Calculated properties

## tetragonal Ir2TaTiY (space group I-4m2)
r2SCAN results
mean Bader charge (Y): 1.76 e
mean Bader charge (Ti): 1.41 e
mean Bader charge (Ta): 1.14 e
mean Bader charge (Ir): -2.16 e

## orthorhombic RbCH4 (space group Pnma)
r²SCAN+rVV10 results
mean Bader charge (Rb): 0.08 e
mean Bader charge (C): -0.09 e
mean Bader charge (H): 0.00 e

## triclinic C11H9FN2O3 (space group P-1)
r²SCAN+rVV10 results
mean Bader charge (C): 0.40 e
mean Bader charge (H): 0.15 e
mean Bader charge (O): -1.09 e
mean Bader charge (N): -0.91 e
mean Bader charge (F): -0.70 e

## Au8Ga2Sn (space group C2/m)
r2SCAN results
mean Bader charge (Au): -0.30 e
mean Bader charge (Ga): 0.75 e
mean Bader charge (Sn): 0.91 e

## Th2PbC (space group R-3m)
r2SCAN results
mean Bader charge (Th): 1.58 e
mean Bader charge (Pb): -0.99 e
mean Bader charge (C): -2.16 e

## tetragonal Tl2SeI2Br4 (space group I4/m)
r²SCAN+rVV10 results
mean Bader charge (Tl): 0.70 e
mean Bader charge (Se): 0.70 e
mean Bader charge (I): -0.25 e
mean Bader charge (Br): -0.40 e

## monoclinic BeHoKF6 (space group P21/m)
r2SCAN results
mean Bader charge (K): 0.91 e
mean Bader charge (Ho): 2.39 e
mean Bader charge (Be): 1.78 e
mean Bader charge (F): -0.85 e

## monoclinic WNdO4Cl (space group C2/m)
r2SCAN results
mean Bader charge (Nd): 2.31 e
mean Bader charge (W): 2.99 e
mean Bader charge (O): -1.14 e
mean Bader charge (Cl): -0.75 e

## Ba2CdS2I2 (space group I4/mmm)
r²SCAN+rVV10 results
mean Bader charge (Ba): 1.51 e
mean Bader charge (Cd): 0.95 e
mean Bader charge (S): -1.23 e
mean Bader charge (I): -0.76 e

## orthorhombic SnAl2S4 (space group Cccm)
r2SCAN results
mean Bader charge (Al): 2.35 e
mean Bader charge (Sn): 1.20 e
mean Bader charge (S): -1.47 e

## tetragonal Rh6RuFe (space group P4/mmm)
r2SCAN results
mean Bader charge (Fe): 0.77 e
mean Bader charge (Ru): 0.25 e
mean Bader charge (Rh): -0.17 e

## rhombohedral AlZnCa (space group R-3m)
r2SCAN results
mean Bader charge (Ca): 1.28 e
mean Bader charge (Zn): -0.82 e
mean Bader charge (Al): -0.47 e

## B11 CuTi
r2SCAN results
mean Bader charge (Cu): -0.74 e

## monoclinic OsPr3I3 (space group P21/m)
r²SCAN+rVV10 results
mean Bader charge (Pr): 1.46 e
mean Bader charge (Os): -2.20 e
mean Bader charge (I): -0.73 e

## K3NaIrO6 (space group R-3c)
r2SCAN results
mean Bader charge (K): 0.86 e
mean Bader charge (Na): 0.88 e
mean Bader charge (Ir): 2.54 e
mean Bader charge (O): -1.00 e

## tetragonal AuRuSc2 (space group P4/mmm)
r2SCAN results
mean Bader charge (Sc): 1.58 e
mean Bader charge (Ru): -1.49 e
mean Bader charge (Au): -1.67 e

## orthorhombic InK2Sb (space group Pbcm)
r²SCAN+rVV10 results
mean Bader charge (K): 0.74 e
mean Bader charge (In): -0.15 e
mean Bader charge (Sb): -1.33 e

## tetragonal ScSr2O4 (space group I4/mmm)
r2SCAN results
mean Bader charge (Sr): 1.60 e
mean Bader charge (Sc): 2.05 e
mean Bader charge (O): -1.31 e

## FrAgGeO3 (space group C2/m)
r2SCAN results
mean Bader charge (Fr): 0.89 e
mean Bader charge (Ag): 0.49 e
mean Bader charge (Ge): 2.35 e
mean Bader charge (O): -1.25 e

## δ-Ga (space group R-3m)
r2SCAN results
mean Bader charge (Ga): 0.00 e

## orthorhombic NbY3N4 (space group Cmmm)
r2SCAN results
mean Bader charge (Y): 1.87 e
mean Bader charge (Nb): 2.00 e
mean Bader charge (N): -1.90 e

## tetragonal Sn2PdNiLa (space group P4/nmm)
r2SCAN results
mean Bader charge (La): 1.55 e
mean Bader charge (Ni): -0.67 e
mean Bader charge (Pd): -0.78 e
mean Bader charge (Sn): -0.05 e

## La2Pt4SnSb3 (space group P-4m2)
r2SCAN results
mean Bader charge (La): 1.65 e
mean Bader charge (Pt): -1.17 e
mean Bader charge (Sn): 0.53 e
mean Bader charge (Sb): 0.29 e

## Ba2GaN (space group Pnma)
r²SCAN+rVV10 results
mean Bader charge (Ba): 1.17 e
mean Bader charge (Ga): -0.64 e
mean Bader charge (N): -1.70 e